Calculated properties

[r²SCAN+rVV10] Sc2CuAu (P4/mmm), (111) surface: γ_surf = 1.49 J/m^2
[r²SCAN] (10-4)-oriented SrMgP2O7 surface (P21/c, no. 14): γ_surf = 0.84 J/m^2